{"compound": "Cs3RbPd2H8", "space_group": "P-4", "method": "SevenNet-l3i5 (machine-learned potential)", "K0 [GPa]": 10}
{"compound": "Sc3Zn7Ga2", "space_group": "C2/m", "method": "MACE-MPA-0 (machine-learned potential)", "K0 [GPa]": 79}
{"compound": "TiRh5", "space_group": "Cmmm", "method": "DFT-PBEsol", "K0 [GPa]": 269}
{"compound": "Ba2ZrTaO6", "space_group": "Fm-3m", "method": "DFT-r2SCAN", "K0 [GPa]": 177}
{"compound": "Fe12Co3Ni", "space_group": "Pm-3m", "method": "EAM (force field)", "K0 [GPa]": 174}
{"compound": "TiTa5Ni2", "space_group": "P-4m2", "method": "PET-OMat-S (machine-learned potential)", "K0 [GPa]": 179}
{"compound": "In5GaP4Sb2", "space_group": "Cm", "method": "MACE-MPA-0 (machine-learned potential)", "K0 [GPa]": 55}
{"compound": "MoCuAl4", "space_group": "P4/mmm", "method": "DFT-PBEsol", "K0 [GPa]": 107}
{"compound": "Zn3BiI3", "space_group": "Pm", "method": "SevenNet-0 (machine-learned potential)", "K0 [GPa]": 16}
{"compound": "Zn5In2Te8", "space_group": "I-4m2", "method": "PET-OMAD-S+D3(BJ) (machine-learned potential)", "K0 [GPa]": 42}
{"compound": "CdSn3At8", "space_group": "Pm", "method": "r2SCAN+rVV10", "K0 [GPa]": 16}
{"compound": "ScIn3AlN5", "space_group": "Imm2", "method": "DFT-PBEsol", "K0 [GPa]": 151}
{"compound": "CoPd4Al5", "space_group": "P4/mmm", "method": "MACE-MPA-0 (machine-learned potential)", "K0 [GPa]": 160}
{"compound": "RhAg8", "space_group": "I4/mmm", "method": "MACE-MPA-0 (machine-learned potential)", "K0 [GPa]": 94}
{"compound": "ScTiNi", "space_group": "Pnma", "method": "PET-OMat-S (machine-learned potential)", "K0 [GPa]": 100}
{"compound": "BaSrIrGa", "space_group": "Cm", "method": "DFT-r2SCAN", "K0 [GPa]": 25}
{"compound": "BaPdSeS", "space_group": "P21/m", "method": "PET-OMat-S+D3(BJ) (machine-learned potential)", "K0 [GPa]": 42}
{"compound": "Zr2ZnAl", "space_group": "I4/mmm", "method": "PET-OMat-S (machine-learned potential)", "K0 [GPa]": 98}
{"compound": "ordered Cd0.75Zn0.25Se", "space_group": "I-42m", "method": "PET-OMat-S (machine-learned potential)", "K0 [GPa]": 46}
{"compound": "Mo2S2SeTe", "space_group": "Pm", "method": "MACE-MPA-0+D3(BJ) (machine-learned potential)", "K0 [GPa]": 56}
{"compound": "Ti3Rh3Pt3CuPd2", "space_group": "P-1", "method": "PET-OMat-S (machine-learned potential)", "K0 [GPa]": 209}
{"compound": "HfZrMnSi2", "space_group": "C2/m", "method": "PET-OMat-S (machine-learned potential)", "K0 [GPa]": 153}
{"compound": "Zr2CoGa3", "space_group": "P63/mmc", "method": "MACE-MPA-0 (machine-learned potential)", "K0 [GPa]": 153}
{"compound": "Li2SOH2", "space_group": "Pmn21", "method": "DFT-PBEsol", "K0 [GPa]": 33}
{"compound": "Sr4Ag2Cu2BiAs3", "space_group": "Imm2", "method": "PET-OMat-S (machine-learned potential)", "K0 [GPa]": 47}
{"compound": "In5AlAs3PSb2", "space_group": "Pm", "method": "PET-OMAD-S (machine-learned potential)", "K0 [GPa]": 51}
{"compound": "Pt4Sn3GeSe4", "space_group": "P1", "method": "PET-OMat-S (machine-learned potential)", "K0 [GPa]": 105}
{"compound": "V2MnSn3Si3", "space_group": "C2", "method": "PET-OMat-S (machine-learned potential)", "K0 [GPa]": 116}
{"compound": "Ni3Ag6Sb2", "space_group": "C2/m", "method": "PET-OMat-S (machine-learned potential)", "K0 [GPa]": 95}
{"compound": "La3RhPt2In3", "space_group": "P-62m", "method": "MACE-MPA-0 (machine-learned potential)", "K0 [GPa]": 82}
{"compound": "Pt2Ag3", "space_group": "P42/m", "method": "EAM (force field)", "K0 [GPa]": 133}
{"compound": "CoNi2Zn", "space_group": "R-3m", "method": "DFT-PBEsol", "K0 [GPa]": 198}